formula & space group & case & theory & remark & result & experimental value \\
\hline
Mg3ZnS4 & R-3m & on the lattice of Mg3ZnSe4 & HISS+SOC & - & calculated electronic band gap 3.00 eV & - \\
BaSrAl2Ga2O8 & P-3 & +1% biaxial strain in the (0001) plane & PBEsol & - & volume 14.1 Å³/atom & - \\
Cu$_{4}$SnSiS$_{6}$ & Cm & (001) in-plane biaxial strain of -3.6% & HSE06 & - & softest optical mode frequency at q = 0 (negative if unstable) 65.03 1/cm & - \\
Y$_{2}$Au$_{2}$Zn & Cmmm & - & PET-MAD-S 1.6 (machine-learned potential) & - & bulk modulus K 78 GPa & - \\
TiW2Co & Imm2 & - & r2SCAN & - & mass density 13.39 g/cc; average nearest-neighbor distance 2.626 Å; length of lattice vector a 3.163 Å; unit cell dimension b 4.374 Å; lattice parameter c 8.508 Å; average first-shell bond length around the W site 2.784 Å & - \\
InS (indium monosulfide) & Pnnm & (010) in-plane biaxial strain of -1.5% & r2SCAN & - & maximum distance from S to its first-shell neighbors 2.553 Å; strain perpendicular to the (010) plane 0.542 % & - \\
ZrV$_{2}$C$_{2}$ & Immm & using the ZrTa$_{2}$C$_{2}$ cell parameters & r2SCAN & - & λ$_{ep}$ 0.273; conduction-electron mean free path at 300 K 6.760 nm & - \\
ZrNbRuC & P$\bar{6}$m2 & - & PET-MAD-S 1.6 (machine-learned potential) & - & ΔH$_{f}$ -0.50 eV atom⁻¹ & - \\
ScIn$_{2}$N$_{3}$ & Cmc2$_{1}$ & - & PBEsol & - & softest optical mode frequency at q = 0 (negative if unstable) 70.37 1/cm & - \\
MoPt$_{2}$ & Immm & (100) in-plane biaxial strain of -1.6% & r2SCAN & - & N(E) within ~0.2 eV of E$_{F}$ 0.594 states/eV per atom; mean Fermi speed 5.413 10⁵ m/s; strain-induced change in total energy 13.75 meV/atom; average of the two in-plane principal stresses (tension taken as positive) -9.222 GPa & - \\
Sr$_{2}$Si$_{3}$Al$_{5}$ & P$\bar{4}$m2 & using the Sr$_{2}$Ga$_{3}$Al$_{5}$ cell parameters & HSE06 & - & calculated electronic band gap 0.00 eV & - \\
half-Heusler ScNiBi & - & - & PBEsol & - & ν$_{H}$ 0.252; isotropic aggregate V$_{P}$ 4.518 km/s; polycrystalline shear wave velocity 2.601 km/s; Debye temperature (elastic) 319.2 K & - \\
full-Heusler ScPd$_{2}$Sn & - & +1% [001] uniaxial strain & PBEsol & - & N(E) within ~0.2 eV of E$_{F}$ 0.480 states/eV per atom; mean Fermi speed 4.933 10⁵ m/s; free-carrier plasma energy averaged over all directions 4.359 eV; Drude ħω_p (ab-plane component) 4.315 eV; bare c-axis plasma frequency ω$_{p}$,c 4.444 eV; (ρλ)_avg over directions 14.15 10⁻¹⁶ Ω m² & - \\
CdAu$_{2}$Al & P4/mmm & - & MACE-MPA-0 (machine-learned potential) & doubtful: it relaxed to a cell whose proportions differ from the given one's by over 8% & ΔH$_{f}$ -0.20 eV atom⁻¹ & - \\
Zr$_{2}$Sn$_{2}$PtS$_{10}$ & P$\bar{3}$m1 & - & HSE06+D3(BJ) & - & volume 20.7 Å³/atom & - \\
ceria (CeO2) & Fm-3m & -4.5% biaxial strain in the (110) plane & PBEsol & - & softest optical mode frequency at q = 0 (negative if unstable) 283.2 1/cm; mean high-frequency relative permittivity 7.532; polarization-averaged long-wavelength refractive index 2.744 & unstrained CeO2 (Fm-3m): refractive index = 2.31 (at 589 nm); unstrained CeO2 (fluorite, Fm-3m): electronic permittivity = 5.31 \\